DFT-PBE predicts that GaCuI4 in I-4 has a computed band gap of 1.72 eV.
DFT-PBEsol predicts that CuNbS2 in R3m has a density of 5.66 g/cm3 and a DOS(EF) of 0.06 per eV per atom.
r²SCAN+U gives Ca2FeO3 in C2/m a formation energy of -2.63 eV/atom.
r²SCAN+rVV10 gives Se15Br2Cl2 in C2 a density of 4.24 g/cm3, a signed distance to the hull of all other phases (positive above) of 31 meV/atom and an E_coh of 2.49 eV/atom.